Computed values

With hybrid DFT (HSE06), we obtain for NaAg2AlF6 (Fm-3m, cubic) (at a pressure of 6 GPa) a calculated band gap of 4.36 eV.
Calculations on Al4ZrTi2O12 (R-3) (-3% uniaxial strain along [11-20]) with DFT-PBEsol yield a calculated band gap of 3.13 eV.
Calculations on AlB2-type PuB2 (P6/mmm) (+3% uniaxial strain along [0001]) with hybrid DFT (HSE06) (remark: not the ground state) yield a calculated band gap of 0.00 eV.
Calculations on In4NAs3 (P3m1) with hybrid DFT (HSE06) yield a calculated band gap of 0.00 eV.
With DFT (r2SCAN), we obtain for Y2NiCd (P21/m, monoclinic) a calculated band gap of 0.00 eV.
With r2SCAN+D4, we obtain for KHg2Cl5 (Immm, orthorhombic) a calculated band gap of 1.63 eV.
With WC, we obtain for ThCr2Si2-type BaRh2As2 (I4/mmm, tetragonal) (+2% strain along [001], no Poisson relaxation) a calculated band gap of 0.00 eV.
Calculations on CrTa2CN2 (I4/mmm, tetragonal) with HISS yield a calculated band gap of 0.00 eV.
Calculations on Mn6Fe3Co2Ni (Cm, monoclinic) (Cm ordered phase, 67% dissimilar pairs) with HSEsol yield a calculated band gap of 0.00 eV.
Calculations on ordered PbS0.6Se0.4 (Immm, orthorhombic) with vdW-DF2 yield a calculated band gap of 0.38 eV.
With hybrid DFT (HSE06), we obtain for Nb3VAs4Te4 (C2, monoclinic) (at a pressure of 4 GPa) a calculated band gap of 0.00 eV.
With HSE12s, we obtain for Al5NPAs3 (R3m, rhombohedral) a calculated band gap of 0.58 eV.
With HSEsol, we obtain for MoCr3Al2C2 (P3m1) (+1% biaxial strain in the (10-10) plane, other dimensions held) a calculated band gap of 0.00 eV.
With SCAN, we obtain for nickel monogermanide (NiGe) (I4/mmm, tetragonal) a calculated band gap of 0.00 eV.
Calculations on Pd3Ga (P63/mmc) with DFT (r2SCAN) yield a calculated band gap of 0.00 eV.
With optB88-vdW, we obtain for Ti5V2 (I4/mmm) a calculated band gap of 0.00 eV.
With HSE06+D3, we obtain for AgGaP2Se6 (P-31c) a calculated band gap of 1.51 eV. Experimentally, AgGaP2Se6 (α, orthorhombic, Pbca) has a band gap of 2.6 eV.
Calculations on sulphur (S) (C2/c, monoclinic) with rev-vdW-DF2 yield a calculated band gap of 1.21 eV. In experiments on S (native sulfur, Fddd), the band gap is 2.6 eV (approximate).
Calculations on MnFe4Ni3 (C2, monoclinic) with hybrid DFT (HSE06) yield a calculated band gap of 0.00 eV.
Calculations on Sr2CoO3Cl (P4/nmm, tetragonal) (ferromagnetic configuration) with hybrid DFT (HSE06) (remark: doubtful: the run may have ended in a false, metastable or unconverged electronic or spin state) yield a calculated band gap of 0.00 eV.
With hybrid DFT (HSE06), we obtain for Ba2MnP2O8 (C2/m) (+0.8% biaxial strain in the (001) plane) a calculated band gap of 3.61 eV.
Calculations on cubic trihafnium tetranitride (+2.4% strain along [111], no Poisson relaxation) with HISS yield a calculated band gap of 2.46 eV. Experiment gives unstrained Hf3N4 (cubic (c-Hf3N4), I-43d) a band gap of 1.8 eV.
Calculations on ordered Ta0.75Nb0.25C (Fmm2, orthorhombic) with DFT-PBEsol yield a calculated band gap of 0.00 eV.
Calculations on TiMnPtIn (F-43m) with TASK (remark: doubtful) yield a calculated band gap of 0.00 eV.
With hybrid DFT (HSE06), we obtain for SrCu6F8 (R-3, rhombohedral) a calculated band gap of 1.91 eV.
With hybrid DFT (HSE06), we obtain for sodium phosphate monobasic (NaH2PO4) (Fdd2, orthorhombic) a calculated band gap of 7.49 eV.
Calculations on SOI2 (P21/m, monoclinic) (cell parameters taken from SOBr2) with PBEsol+D3(BJ) yield a calculated band gap of 0.84 eV.
With DFT-PBEsol, we obtain for KLaBr4 (P4/mmm, tetragonal) a calculated band gap of 2.88 eV.
With DFT (r2SCAN), we obtain for B2 rhodium aluminide (Pm-3m, cubic) (biaxial ε_∥ = -0.75%, (001) plane) a calculated band gap of 0.00 eV.
With WC, we obtain for Pt3Ag5 (P4/mmm, tetragonal) a calculated band gap of 0.00 eV.
Calculations on Ca4AgPd3Zn2 (C2) with r2SCAN+rVV10 yield a calculated band gap of 0.00 eV.
With DFT (LDA), we obtain for ordered Al0.5Ga0.5N (P3m1, trigonal) a calculated band gap of 2.89 eV.